First-principles data

crystal & symmetry & case & method & remark & result \\
\hline
near-interfacial H_i defect in an a-La2O3/a-SiO2 stack & - & amorphous La2O3 layer, 5.3 Å away from interface 2, bonded to 1 oxygen when the charge is +1 and to 3 lanthanum when it is -1 & TASK & one site in one model; the H stays a proton, with its electrons on the stack's own atoms; not converged with the cell's size; the same calculation in HSE06 missed its lab check & U_eff (q = 0) -2.77 eV \\
amorphous Al2O3 capped with amorphous HfO2 & - & Hf atom (bonded to 6 O at 2.05 to 2.26 Å; 2.6 Å from the defect's centre; 3.4 Å into the amorphous HfO2 from the interface) at an O vacancy (charge 0; 5.1 Å into the amorphous HfO2 from the interface) in a stack & PBEsol ΔSCF on HSE06 geometries & atoms' shifts narrowly missed their lab check; one small model of the interface; the frozen core made Hf's shifts 21% too large in test molecules & Hf 4f BE shift (reference: mean peak position inside the amorphous HfO2, defect absent) -0.35 eV; Hf 4f binding energy shift due to initial-state effects, relative to the line averaged over the interior of the amorphous HfO2 before the defect is introduced 0.03 eV; core-hole screening part of the hafnium 4f XPS peak shift from the mean position inside the defect-free amorphous HfO2 layer -0.38 eV \\
ScAl & #221 & Mg diffusion by exchange with a vacancy, occupying the Al lattice site, associated with a missing Al atom & optB86b-vdW on r2SCAN geometries & the same calculation in r2SCAN missed its lab check; the whole cell distorts, so it may depend on the cell's size; an upper bound & diffusion activation energy at constant vacancy concentration 2.62 eV \\
transition state for the gas-phase protolysis reaction Pt(CH3)2(CO)2 + HCOOH → Pt(HCOO)(CH3)(CO)2 + CH4 & - & on the singlet potential energy surface & ωB97X-D3(BJ) & - & Pt-C distance (breaking bond) 2.27 Å; Mayer bond order of the breaking Pt–C bond 0.46; H-O distance (breaking bond) 1.49 Å; Mayer bond order of the breaking H–O bond 0.25; length of the forming Pt–O bond 2.89 Å; Mayer bond index for the forming Pt-O bond 0.11 \\
otherwise H-passivated Ge(001)-2×1 surface & - & reaction H* + Cl* → HCl(g) (recombinative desorption) at neighbouring atoms of two dimers in one row (Ge-H and Sn-Cl), lateral cell area of 2.56 nm² & r2SCAN+rVV10 & - & ZPE contribution to the reaction energy, taken to the separated products -0.06 eV \\
initially bare W(110), after adding 7.1 Cl per nm² & - & one impact of a neutral 25 eV Ar atom, incident along the normal, on a line that passes 1.48 Å from Cl 1.9 Å above the top and 0.57 Å from W at the top, slab at 0 K, depths below the host's highest atom, negative above it & r2SCAN molecular dynamics & one trajectory, not a mean & projectile depth d(t = 44 fs) -1.55 Å; projectile depth d(t = 70.7 fs) -1.81 Å; projectile depth d(t = 95.7 fs) -3.03 Å; projectile depth d(t = 119.5 fs) -4.25 Å; projectile depth d(t = 143.2 fs) -5.47 Å \\
CoSi2(001)/Pca2_1-Hf0.5Zr0.5O2(001)/CoSi2(001) junction in short circuit with Si termination of both electrodes & - & 8 cation planes thick, ordered alloy, fluorite-type CoSi2 strained to fit the film, abrupt single-domain model, polarization counted from cubic fluorite, with 1 O removed for each outermost cation at its top interface, polarized away from the top interface & LDA on r2SCAN+rVV10 geometries & not checked against measurements; the electrode is strained by up to 5.1% & out-of-plane electric field E_film (negative if opposed to the polarization P) 0.7 MV/cm \\
cubic rocksalt (B1) Zn0.67Mg0.33O with 4.17% strontium substitution on the cation sublattice & - & fully relaxed Zn30Mg16Sr2O48 supercell, one special quasi-random structure & DFT-r2SCAN & not checked against measurements & lattice parameter a 4.292 Å \\
bare GaAs(110) & - & surface Ga atom (bonded to 3 As, and to N of the adsorbate; 0.4 Å below the adsorbate-free surface's top heavy atom) beside intact adsorbed HNMe2, coverage 0.74 per nm² & PBEsol ΔSCF on r2SCAN+rVV10 geometries & its lab check passed, but had no case like this & Ga 2p3/2 chemical shift referenced to the substrate's own Ga 2p3/2 line 0.05 eV \\
amorphous In-Zn oxide (In:Zn = 5:1) & - & In atom (bonded to 5 O; to 6 O without the defect; 2.49 Å from the defect) at an O vacancy (charge 0; the missing O was bonded to 4 In; nearest metals In at 1.9 Å, In at 2.3 Å, In at 2.5 Å, In at 2.7 Å and Zn at 3.1 Å) & DFT-r2SCAN & not checked against measurements; a learned potential made the glass; it may ionize in a larger cell; with the core hole its sign may differ & initial-state In 1s core-level shift (CLS) from the mean In binding energy in the defect-free film 0.35 eV; initial-state In 1s core-level binding energy shift relative to the same atom in the defect-free structure 0.34 eV \\
anatase-phase TiO2 (space group I41/amd) with 3.12% of the O atoms replaced by H (1.8×10²¹ cm⁻³) & - & without spin-orbit coupling, periodic arrangement of neutral dopant atoms, undoped bulk r2SCAN cell dimensions & HSE06 on r2SCAN geometries & not checked against measurements; the Fermi level is uncertain & E_F relative to the CB edge 0.511 eV \\
α-cristobalite SiO2(101) surface with 4.9 single silanol groups per nm² & - & C atom (in C7H14HfN3; bonded to 3 H and N; one of 2 alike) of the adsorbed product of the step O-Hf(C5H5)(NMe2)2* + N2H4 → O-Hf(C5H5)(NMe2)(NHNH2)* + HNMe2 (earlier: HfCp(NMe2)3 binds at O-H and loses NMe2 as HNMe2), coverage 0.61 × 10¹⁴ cm⁻² & HSE06 ΔSCF on r2SCAN+rVV10 geometries & its lab check passed, but had no case like this; the product may have lower forms & binding energy E_b of the carbon 1s level with respect to the vacuum level of the surface without adsorbates (calibrated to one measured line) 291.17 eV \\
Ni3Si & #221 & Y diffusion by exchange with a vacancy, occupying the Ni lattice site, associated with a missing Ni atom & DFT-r2SCAN & this method missed its lab check & diffusion activation energy at constant vacancy concentration 0.62 eV \\
AbC CaB-stacked SnSSe on PtSe2, with SnSSe ordered Se-Sn-S from the bottom & - & site letters run upward, cations lowercase and anions uppercase, layers constrained to equal in-plane lattice constants & HSE06-D3(BJ) on r2SCAN+rVV10 geometries & not checked against measurements & change in electrostatic potential from the bottom vacuum to the top vacuum -275.6 mV \\
diamond (C) & - & Sn_C-Mg_C associate, charge -1, spin 1/2, about C1 symmetry, nucleus: C with 4 C at 1.45 to 1.55 Å, 4.37 Å from the atom with the most spin & r2SCAN on HSE06 geometries & in a test radical the isotropic part was over 25% off the all-electron value & isotropic HFCC for ¹³C 20.2 MHz; dipolar part of the ¹³C hyperfine interaction, (A∥ − A_iso)/2 1.34 MHz \\
m-HfO2 & - & V_O-S_O associate, charge -1, spin 1/2, on the O site with 3 Hf at a mean 2.08 Å and the O site with 3 Hf at a mean 2.08 Å, about C1 symmetry, nucleus: Hf with 6 O at 2.04 to 2.31 Å and 1 S at 2.40 Å, 4.46 Å from the atom with the most spin & r2SCAN on HSE06 geometries & this charge is never the stable one & site spin magnetisation (Voronoi-cell integration) 0.018 electrons \\
uncovered (110) face of molybdenum & - & I atom (bonded to 3 Mo of the surface) of reacted TiI4 (split into I3Ti (on Mo) and I (on Mo)), coverage 0.89 × 10¹⁴ cm⁻² & r2SCAN ΔSCF on r2SCAN+rVV10 geometries & its lab check passed, but had no case like this; other products may be lower & I 3d5/2 core-level binding energy (CLBE, Fermi-level reference, aligned to one measured peak) 620.20 eV \\
Zn4SeS3 & P-43m & Y on Zn's site, an ordered alloy & DFT-r2SCAN & - & net atomic charge of Y from Bader analysis, defect charge state +1 1.99 e; net atomic charge of Y from Bader analysis, defect charge state -1 1.88 e \\
C_i near the interface of nitrided SiO2 with polar-face 4H-SiC & - & 5.6 Å into the amorphous SiO2 from interface 2, the C face, (000-1), of 4H-SiC against nitrided SiO2, bonded to 2 O + 1 Si at charge +2, bonded to 1 O + 2 Si at charge -2, Fermi level at the VBM of 4H-SiC, against graphite & HISS & one site in one model; includes a wider rearrangement of the stack; its rebonding leaves an atom further out short of a bond; involves a charge that breaks a bond of the interface's own; the defect moves or rebonds away from this site; not converged with the cell's size; not checked against measurements & E_form(q = -1) 7.41 eV \\
2H-AlN & - & N_i-Hf_Al associate, charge state +1, C1 symmetry, close to Cs & PBEsol at r2SCAN's lattice & the structure changed as it relaxed & bond length r(N–N) in the defect center 1.363 Å \\
Cr-doped layered hexagonal GaN (8.33% of cation sites, layers held flat) & - & fully relaxed Ga44Cr4N48 supercell, one special quasi-random structure & r2SCAN+rVV10 & not checked against measurements & E − E_wz 404.5 meV per formula unit \\
N vacancy close to the Si3N4/Al0.25Ga0.75N interface for the two polar orientations of Al0.25Ga0.75N & - & 1.4 Å into the Al0.25Ga0.75N from interface 1, the metal face, (0001), of Al0.25Ga0.75N against Si3N4, at a site bonded to 4 Ga, Fermi level at the VBM of Al0.25Ga0.75N, against N2 molecules & HISS & one site in one model; not checked against measurements & E_form(q = +3) -1.60 eV; E_form(q = +2) -0.42 eV; E_form(q = +1) 0.57 eV; E_form(q = 0) 4.38 eV; E_form(q = -1) 8.40 eV \\
the gas-phase protolysis VOCl3 + HN(CH3)2 → VO(N(CH3)2)Cl2 + HCl & - & - & transition-state theory with Eckart tunneling on PW6B95-D3(BJ)//ωB97X-D3(BJ) & the same calculation in ωB97M-V missed its lab check on rates & decadic logarithm of the reaction rate constant in cm³ per molecule per second at 100 °C in the high-pressure limit -20.0; decadic logarithm of the reaction rate constant in cm³ per molecule per second at 200 °C in the high-pressure limit -18.8; decadic logarithm of the reaction rate constant in cm³ per molecule per second at 300 °C in the high-pressure limit -18.0; decadic logarithm of the reaction rate constant in cm³ per molecule per second at 400 °C in the high-pressure limit -17.4 \\
amorphous Ga-Zn mixed oxide with a molar Ga-to-Zn ratio of 1:1 & - & Ga atom (bonded to 4 O; 3.66 Å from the defect) at interstitial H (charge -1; as H on metal; nearest metals Zn at 1.6 Å, Zn at 1.6 Å, Ga at 2.7 Å, Ga at 3.0 Å and Ga at 3.4 Å) & HSE06 on r2SCAN geometries & such values missed their lab check; a learned potential made the glass; usually not the lowest form at this charge; includes a lasting rearrangement of the glass & C_Q(⁷¹Ga) -18.3 MHz \\